We ran r²SCAN+rVV10 with HSE06 band edges on the cadmium(0001)/1L palladium diselenide junction (remark: this method failed a lab check: a barrier's change between two contacts, against spectra) and found that its electron injection barrier is 0.593 eV and its hole injection barrier is 1.65 eV.

We ran r²SCAN with hybrid band edges on the amorphous Si0.7Lu0.3O1.13N0.48/4H-SiC heterojunction (remark: a learned potential made the glass; this method failed a lab check: barrier for electrons) and found that its conduction band lineup (insulator measured from the semiconductor) is 1.82 eV.

We ran r²SCAN+rVV10 with HSE06 band edges on a TiTc(110) contact on cubic zinc sulfide (110) (remark: this method failed a lab check: a barrier's change between two metals on one substrate) and found that its electron injection barrier is 0.959 eV and its hole injection barrier is 2.44 eV.

When a dizirconium silicide (001) contact on potassium bromide (100) is calculated with r²SCAN+rVV10 with HSE06 band edges (remark: this method failed a lab check: a barrier's change between two metals on one substrate), the electron injection barrier is 0.242 eV and the hole injection barrier is 5.27 eV.

When vanadium(110) on a beryllium oxide (10−10) substrate is calculated with r²SCAN+rVV10 with HSE06 band edges, the electron injection barrier is 4.66 eV.

We ran r²SCAN+rVV10 with HSE06 band edges on an indium(101) contact on zinc aluminate (100), coincidence cell 4 (remark: this method failed a lab check: a barrier's change between two metals on one substrate) and found that its electron injection barrier is 2.22 eV and its hole injection barrier is 3.82 eV.

We ran r²SCAN with HSE06 band edges on the indium arsenide (110)/IrGe interface (remark: this method failed a lab check: a barrier's change between two contacts on one III–V crystal; this method failed a lab check: a barrier's change between two nitrides or other such compounds on Si or Ge) and found that its electron injection barrier is -0.320 eV and its hole injection barrier is 0.569 eV.

When a platinum silicide (100) contact on magnesium oxide (100) is calculated with r²SCAN+rVV10 with HSE06 band edges (remark: this method failed a lab check: a barrier's change between two metals on one substrate), the electron injection barrier is 2.53 eV and the hole injection barrier is 4.16 eV.

We ran r²SCAN+rVV10 with HSE06 band edges on titanium aluminide (101) on a calcium titanate (100) substrate and found that its electron injection barrier is 0.0131 eV.

We ran r²SCAN+rVV10 with HSE06 band edges on monolayer phosphorene on Cr(110) (remark: the sheet didn't stay whole; this method failed a lab check: a barrier's change between two contacts, against spectra) and found that its electron injection barrier is 0.569 eV and its hole injection barrier is 0.948 eV.

When a platinum digermanide (010) contact on magnesium oxide (100) is calculated with r²SCAN+rVV10 with HSE06 band edges (remark: this method failed a lab check: a barrier's change between two metals on one substrate), the electron injection barrier is 2.61 eV and the hole injection barrier is 4.08 eV.

We ran r²SCAN+rVV10 with HSE06 band edges on Rh(001) on Li2O(111) (antifluorite structure) and found that its electron injection barrier is 4.17 eV.

When a samarium(0001) contact on calcium oxide (100) is calculated with r²SCAN+rVV10 with HSE06 band edges (remark: this method failed a lab check: a barrier's change between two metals on one substrate; 4f levels left out), the electron injection barrier is 0.851 eV and the hole injection barrier is 4.46 eV.

We ran r²SCAN with HSE06 band edges on NbSi2 on CdSe(0001) (remark: this method failed a lab check: a barrier's change between two contacts on one III–V crystal; this method failed a lab check: a barrier's change between two nitrides or other such compounds on Si or Ge) and found that its electron injection barrier is -0.275 eV and its hole injection barrier is 1.69 eV.

We ran r²SCAN+rVV10 with HSE06 band edges on a tungsten mononitride (10-10) contact on tetragonal germanium dioxide (100), coincidence cell 2 (remark: this method failed a lab check: a barrier's change between two metals on one substrate) and found that its electron injection barrier is 0.0283 eV and its hole injection barrier is 3.72 eV.

We ran r²SCAN with HSE06 band edges on the indium arsenide (100)/cobalt disilicide interface (remark: this method failed a lab check: a barrier's change between two contacts on one III–V crystal; this method failed a lab check: a barrier's change between two nitrides or other such compounds on Si or Ge) and found that its electron injection barrier is -0.158 eV and its hole injection barrier is 0.407 eV.

We ran r²SCAN+rVV10 with HSE06 band edges on a titanium nitride (100) contact on barium zinc fluoride (110), coincidence cell 2 (remark: this method failed a lab check: a barrier's change between two metals on one substrate) and found that its electron injection barrier is 1.37 eV and its hole injection barrier is 5.80 eV.

When a nickel diantimonide (010) contact on germanium(111), coincidence cell 4 is calculated with r²SCAN+rVV10 with HSE06 band edges (remark: this method failed a lab check: a barrier's change between two metals on one substrate), the electron injection barrier is 0.740 eV and the hole injection barrier is -0.0688 eV.

We ran r²SCAN+rVV10 with HSE06 band edges on a titanium diantimonide (101) contact on sodium iodide (100) (remark: this method failed a lab check: a barrier's change between two metals on one substrate) and found that its electron injection barrier is 1.69 eV and its hole injection barrier is 2.77 eV.

When Fm-3m ZrN(100) on Fm-3m KF(100) is calculated with r²SCAN+rVV10 with HSE06 band edges (remark: this method failed a lab check: a barrier's change between two metals on one substrate), the electron injection barrier is 0.561 eV and the hole injection barrier is 7.84 eV.

When a nickel ditelluride (0001) contact on magnesium bromide (0001) is calculated with r²SCAN+rVV10 with HSE06 band edges (remark: this method failed a lab check: a barrier's change between two metals on one substrate), the electron injection barrier is 2.08 eV and the hole injection barrier is 3.38 eV.

When niobium(110) on a baddeleyite-type zirconia(−111) substrate is calculated with r²SCAN+rVV10 with HSE06 band edges, the electron injection barrier is 1.26 eV.

When a dinickel silicide (001) contact on indium fluoride (10-14) is calculated with r²SCAN+rVV10 with HSE06 band edges (remark: this method failed a lab check: a barrier's change between two metals on one substrate), the electron injection barrier is 1.70 eV and the hole injection barrier is 4.74 eV.

We ran r²SCAN+rVV10 with HSE06 band edges on cerium(001) on a calcium oxide (001) substrate and found that its electron injection barrier is 1.00 eV.